1. NbPt₃ (space group I4/mmm): vdW-DF3-opt2 density of states within about 0.4 eV of the Fermi level 0.572 states/eV per atom
2. In3Ga5C6 (space group Pm): r2SCAN meta-GGA mean distance from Ga to its 3 nearest neighbours 2.078 Å
3. zinc-blende ZnS, Si_S center, 1/16 substitution: DFT (PBEsol) substitution energy 4.69 eV
4. thortveitite-type Co₂P₂O₇(110) surface, 15.0 Å thick film: HSE06 hybrid DFT net moment 0.55 μB per atom
5. CuAg2TaSSe3 (space group Cm): r2SCAN meta-GGA hole mass (harmonic mean over directions) 0.914 m_e, shear modulus (Hill average) 13.59 GPa, Young's modulus (Hill average) 34.82 GPa, energy of mixing from Ag3TaSSe3 and Cu3TaSSe3 in the R3m structure -8.479 meV/atom, Poisson's ratio (Hill average) 0.281, longitudinal speed of sound in a polycrystal 2.812 km/s
6. B₂NP(110) surface (space group Pmc2₁), 5.0 Å thick film: HLE17 ionization potential 6.76 eV
7. AlBNP (space group Pmc2₁): r2SCAN meta-GGA calculated widest gap near the Fermi level 1.070 eV, calculated gap between filled and empty levels 1.070 eV
8. Mg₃Pt₂Au (space group P4/mmm), neutral Mg_Au center, 54-atom supercell: rMS-RPBEl density of states within about 0.4 eV of the Fermi level 0.251 states/eV per atom
9. MgCd2HgS4 (space group I-42m), P substituting for S, 1 in 16: HSE06 hybrid DFT (remark: doubtful: the run may have ended in a false, metastable or unconverged electronic or spin state) substitution energy 2.79 eV
10. β-Ni₂P₂O₇(110) surface, 14.9 Å thick film: r2SCAN+rVV10 (remark: not the ground state) largest spin moment on one atom 1.737 μB
11. Pd₃Bi₂MnO₈ (space group P1̄): HSEsol largest spin moment on one atom 2.840 μB
12. Mg₃RhCu₂(110) surface (space group P4/mmm), 8.9 Å thick film: DFT (PBEsol) (remark: doubtful) density of states within about 0.2 eV of the Fermi level 0.640 states/eV per atom
13. PdAl (space group P213), Ga substituting for Al, 1 in 16: DFT (PBEsol) density of states within about 0.4 eV of the Fermi level 0.273 states/eV per atom
14. FePtCu2 (space group P4mm), (110) surface, 7.6 Å film: EAM (force field) surface energy 2.08 J/m²
15. Pb4SSe3 (space group P21/m), (001) surface, 12.1 Å film: r2SCAN+rVV10 ionization potential 4.57 eV
16. TiPdZn₂ (space group F4̄3m): r2SCAN meta-GGA density of states within about 0.2 eV of the Fermi level 0.472 states/eV per atom, mean Fermi velocity 3.344 10⁵ m/s
17. Sr₄YTe₅ (space group I4/m), neutral V_Te center (next to 4 Sr and 2 Y), 30-atom supercell: MS-B86bl density of states within about 0.4 eV of the Fermi level 0.370 states/eV per atom
18. Fe₃Al, (101̄0) slab, ~9 Å thick ({10-10} of the parent hexagonal lattice), outermost Fe replaced by Mn: r2SCAN meta-GGA net moment 1.85 μB per atom
19. MnV₅B₈ (space group C2): r2SCAN meta-GGA volume 8.4 Å³ per atom
20. Cu₂BiInSe₄ (space group I4̄2m), neutral V_Se center, 32-atom supercell: HSE06 hybrid DFT calculated widest gap near the Fermi level 0.823 eV, calculated gap between filled and empty levels 0.823 eV
21. MgCd₄S₂Te₃(112̄0) surface (space group R3m), 8.8 Å thick film: r2SCAN meta-GGA electron affinity 3.88 eV
22. MgZn4S4Te (space group R3m), (11-20) surface, 3.9 Å film: r2SCAN meta-GGA electron affinity 2.83 eV
23. Sr₆MgAg (space group I4/mmm): MACE-MPA-0 (machine-learned potential) bulk modulus 15 GPa
24. Ni7B3 (space group P63mc), neutral C interstitial, 40-atom cell: DFT (PBEsol) density of states within about 0.4 eV of the Fermi level 0.534 states/eV per atom